Simulation summary

Formula & Space group & Method & Remark & ΔE_mix vs. R-3c Ca3CoMnO6 and R-3c Ca3NiMnO6 [meV atom⁻¹] \\
\hline
Ca6CoMn2NiO12 & R32, rhombohedral & r2SCAN0 & not the ground state; doubtful: it includes the strain energy of another functional's geometry & 0.251 \\